According to r2SCAN+rVV10, CuAl2Cl8 (space group P2_1/c) has a net magnetic moment of 0.1 μB per atom.

According to r2SCAN meta-GGA, NaYbAsS4 (space group Ama2) has an electrons per atom (filled shells, Yb 5d) of 1.5, an electrons per atom (filled shells, Yb 4f) of 13.8, a band centre from the valence band top (filled shells, Yb 4f) of -0.08 eV, an electrons per atom (filled shells, As 4s) of 1.4, a band centre from the valence band top (filled shells, As 4s) of -13.81 eV and an electrons per atom (filled shells, As 4p) of 2.7.